[rev-vdW-DF2] Pt-for-Se substitution in a freestanding 2H-phase MoSe2 monolayer (remark: not checked against measurements): formation energy when neutral (from fcc Pt and solid Se) = 2.72 eV
[DFT-HSE06] Cr on W's site beside a vacancy of S in free-standing monolayer 2H-WS2 (remark: a hybrid suits the metal reservoir poorly; a lower bound, as the guest's own compounds aren't counted; not checked against measurements): defect formation energy in the neutral charge state, W-rich limit, bulk bcc Cr as the Cr reservoir = 2.92 eV, defect formation energy in the neutral charge state, S-rich limit, bulk bcc Cr as the Cr reservoir = 1.55 eV
[r²SCAN+rVV10] an adatom of Ru on free-standing monolayer h-BN (remark: not checked against measurements): E_form of the neutral defect relative to bulk hcp Ru = 5.78 eV
[r²SCAN+rVV10] O-for-Se substitution in a freestanding 2H-phase WSe2 monolayer (remark: not checked against measurements): formation enthalpy of the neutral defect with respect to O2(g) and Se(s) = -1.76 eV
[rev-vdW-DF2] Re on Mo's site in free-standing monolayer MoS2 (2H) under 4% biaxial tension (remark: depends on the cell's size; a lower bound, as the guest's own compounds aren't counted; not checked against measurements): formation energy E_f of the neutral defect in the Mo-rich limit, relative to hcp Re = 1.62 eV, formation energy E_f of the neutral defect in the S-rich limit, relative to hcp Re = -0.92 eV
[rev-vdW-DF2] free-standing 1T-ZrSe2 monolayer with Te at the Se site (remark: a lower bound, as the guest's own compounds aren't counted; not checked against measurements): neutral defect formation energy under Zr-rich conditions, with μ_Te referenced to solid Te = -1.17 eV, neutral defect formation energy under Se-rich conditions, with μ_Te referenced to solid Te = 0.77 eV
[r²SCAN+rVV10] Re on Mo's site beside a vacancy of Te in free-standing monolayer 2H-MoTe2 (remark: not checked against measurements): formation energy when neutral (from hcp Re, bcc Mo and solid Te) = 3.62 eV
[DFT-HSE06] free-standing 1T-PtSe2 monolayer with C at the Se site (remark: depends on the cell's size; a hybrid suits the metal reservoir poorly; a lower bound, as the guest's own compounds aren't counted; not checked against measurements): formation energy of the defect in its neutral state, Pt-rich, with C from graphite = 3.33 eV, formation energy of the defect in its neutral state, Se-rich, with C from graphite = 4.11 eV
[r²SCAN+rVV10] a vacancy of Hf beside a vacancy of S in free-standing monolayer 1T-HfS2 (remark: not checked against measurements): formation energy when neutral (from hcp Hf and α-S) = 8.64 eV, E_form of the neutral defect, Hf-rich = 6.03 eV, E_form of the neutral defect, S-rich = 3.43 eV
[rev-vdW-DF2] aluminum atom replacing gallium in a free-standing GaS monolayer (remark: not checked against measurements): formation energy when neutral (from fcc Al and solid Ga) = -0.64 eV
[DFT-HSE06] free-standing 1T-SnS2 monolayer with Al at the Sn site (remark: a lower bound, as the guest's own compounds aren't counted; not checked against measurements): E^f(q = 0) at the Sn-rich limit, Al chemical potential set by bulk fcc Al = -0.27 eV, E^f(q = 0) at the S-rich limit, Al chemical potential set by bulk fcc Al = -1.62 eV